DFT results

Calculations on orthorhombic Ag₂HgGeSe₄ (Pmn2₁) with mBJ yield a threshold energy for strong absorption (10 per micrometer) of 2.137 eV, a 589 nm reflectivity of 25.74 %, an optical constant n at 589 nm of 2.982, an imaginary refractive index (589 nm) of 0.454, an optical constant n at 193 nm of 2.126 and an imaginary refractive index (193 nm) of 1.660.
Calculations on rhombohedral YLa₃O₆ (R3̄) with DFT (PBEsol) yield a formation energy of -3.47 eV/atom.
Calculations on L12 CoNi₃ (Pm3̄m) with RPA@PBEsol (remark: doubtful: it includes the strain energy of another functional's geometry) yield a formation energy of 0.01 eV/atom.
Calculations on YMnC2 (Cmcm) (spins 90° spiral) with DFT (PBEsol) yield an a-axis lattice constant of 4.255 Å, a b-axis lattice constant of 9.191 Å, a c lattice constant of 4.749 Å, a volumetric mass density of 6.003 g/cm^3 and a mean nearest-neighbour distance of 1.841 Å.
With DFT-LDA, we obtain for orthorhombic PbCO₃ (Pmmn) (remark: doubtful: it includes the strain energy of another functional's geometry) a formation energy of -1.57 eV/atom. As measured, PbCO3 (cerussite, Pnma) has a formation enthalpy of -700 kJ/mol (298 K).
Calculations on monoclinic Ag₃InP₂O₈ (C2/m) with DFT (PBEsol) yield a cell volume per atom of 12.7 Å³ per atom.
Calculations on hexagonal WFe₅ (P6̄2m) with DFT (r2SCAN) (remark: doubtful) yield a formation energy of 0.60 eV/atom.
With PET-OMAD-S (machine-learned potential), we obtain for hexagonal Sc₄AuHgC₂ (P6̄m2) a cell volume per atom of 16.8 Å³ per atom.
With GLLB-SC, we obtain for monoclinic K₂PdHg₂Cl₈ (C2/m) (-1.5% biaxial strain in the (100) plane) (remark: doubtful) an electron band mass of 2.27 m_0.
Calculations on tetragonal In₄MnPd₅ (P4/mmm) with SevenNet-l3i5 (machine-learned potential) (remark: not the ground state) yield a c11 of 114.2 GPa, a c12 of 115.2 GPa, a c13 of 113.8 GPa, a c33 of 127.8 GPa and a c44 of 28.94 GPa.
With DFT (PBEsol), we obtain for ZrTi2MoZn2 (Cmmm) (-1.5% uniaxial strain along [001]) a cell volume per atom of 16.1 Å³ per atom.
Calculations on trigonal HfMo₃Se₂Te₆ (P3m1) with rev-vdW-DF2 yield a formation energy of -0.45 eV/atom.
With hybrid DFT (HSE06), we obtain for Cu3AuIn5Sn3 (Cm) an average DOS within approximately ±0.4 eV of the Fermi level of 0.295 states/eV per atom.
Calculations on rhombohedral Ca₂AuO₂Cl (R3̄m) with DFT-LDA yield a lowest zone-center optical phonon frequency (negative if imaginary) of 79.23 cm^-1, a ⟨ε_∞⟩ of 4.417, an orientationally averaged refractive index in the long-wavelength limit of 2.102 and a birefringence (n_e − n_o) of -0.121.
With PET-OMat-S (machine-learned potential), we obtain for hexagonal SrAuP (P6̄m2) a c44 of 26.93 GPa, a Poisson's ratio ν_H in the Hill approximation of 0.283, a polycrystalline P-wave velocity of 3.831 km/s, a speed of sound (shear waves, polycrystal) of 2.109 km/s and a Debye temperature Θ_D from the average sound velocity of 243.8 K.
With SCAN, we obtain for monoclinic TiNiCu₂ (P2₁/m) (remark: doubtful: it includes the strain energy of another functional's geometry) a relative energy vs. the P4/nmm polymorph of 45.25 meV/atom.